When Hf on Si's site next to interstitial O in alpha-quartz SiO2 in P3221 (charge -1, C1 symmetry) is calculated with RPBE at r²SCAN's lattice, the O–Si bond length at the defect is 1.798 Å.